Compound & Case & Method & Remark & Shortest bond length Zn-O [Å] & Longest bond length Zn-O [Å] & Bond length Zn-O (to the adsorbate) [Å] \\
\hline
bare a-InGaZnO$_4$ & surface Zn atom (bonded to 3 O, and to O of the adsorbate; 1.6 Å below the adsorbate-free surface's top heavy atom) beside intact adsorbed Si(OEt)4, at a coverage of 0.86/nm² & r2SCAN+rVV10 & one small patch, and a learned potential made the glass; at best metastable, as a reacted form is lower & 1.91 & 2.04 & 2.04 \\